Simulation summary

We ran DFT (LDA) on Hf2Sn [I4/mcm, No. 140] (remark: doubtful) and found that its electronic density of states near the Fermi level (within about 0.2 eV) is 0.371 states/eV per atom.